ThNiAl (P-62m): theory against experiment

Lattice constant c
- calculated, DFT (r2SCAN): 4.075 Å
- measured: 4.055 Å (Fe2P type, along c)

Lattice constant a
- calculated, DFT (r2SCAN): 7.017 Å
- measured: 7.08 Å (Fe2P type, along a)